With r2SCAN, we obtain for P trapped at a vacancy of Ni in NiSi (space group Pnma) (P next to 5 Ni and 3 Si, one Si atom moved from its own site to a site of Ni) a shortest P-Ni distance of 2.19 Å, a shortest P-Si distance of 2.31 Å and a distance of P from the nearest ideal Si site (a vacated one) of 0.16 Å.